With HSE, we obtain for cubic Al1 Hf1 Li1 Pt1 (F-43m, cubic) a B0 of 150 GPa.
With r²SCAN, we obtain for monoclinic ordered ZnGa0.5Al0.5 (C2/m, monoclinic) a unit-cell parameter a of 9.346 Å, a b-axis lattice constant of 2.807 Å, a c-axis lattice parameter of 4.789 Å, a D_calc of 6.100 g/cm^3, a mean NN distance of 2.759 Å and a conventional unit-cell parameter β of 99.68 °.
With rVV10, we obtain for monoclinic S4 Se2 Sn2 Zr1 (Cm, monoclinic) ((010) biaxial strain, ε∥ = +1.5%, ε⊥ = 0) a minimum optical phonon frequency ω_min at the Γ point (imaginary modes negative) of 37.93 cm⁻¹.
With PET-OMAD-S+D3(BJ) (machine-learned potential), we obtain for monoclinic Br1 Cl2 Cs4 H1 (P2/m, monoclinic) a heat of formation of -1.63 eV/atom.
Calculations on orthorhombic Al2 Ga2 In3 P7 (Imm2, orthorhombic) with HSE yield an average distance d_avg from In to the 4 nearest atoms of 2.535 Å.
With r²SCAN, we obtain for CaGa3 (Pm-3m) an electronic density of states near the Fermi level (within about 0.2 eV) of 0.364 states/eV per atom, a mean Fermi speed of 10.42 10⁵ m/s, a ħω_p (directional average) of 7.716 eV and a bulk resistivity × MFP, directional mean of 9.228 10⁻¹⁶ Ω m².
With PET-MAD-S 1.6 (machine-learned potential), we obtain for trigonal Al4 As3 In2 N3 (P3m1, trigonal) an elastic stiffness coefficient c44 of 36.76 GPa, a Voigt-Reuss-Hill Poisson ratio ν_VRH of 0.316, a polycrystalline longitudinal sound velocity of 5.575 km/s, a speed of sound (shear waves, polycrystal) of 2.890 km/s and a Debye temperature from elastic wave velocities of 369.2 K.
Calculations on tetragonal Al1 Hg2 Li1 Se4 (I-4, tetragonal) with r²SCAN yield a heat of formation of -0.75 eV/atom.
With optB88-vdW, we obtain for TaAu4 (C2/m) (remark: doubtful: it includes the strain energy of another functional's geometry) a heat of formation of 0.03 eV/atom.
Calculations on orthorhombic As3 Sc4 Se1 (Cmmm, orthorhombic) with MS0 yield an electronic density of states near the Fermi level (within about 0.2 eV) of 0.227 states/eV per atom.
Calculations on orthorhombic Al4 Cu1 Pt1 Rh2 (C222, orthorhombic) with GGA-PBEsol yield an electron-phonon resistivity at 300 K of 13.3 μΩ·cm.
With WC, we obtain for rock-salt SrO (Fm-3m) a calculated Eg of 3.16 eV. In the lab, it shows a band gap of 5.77 eV.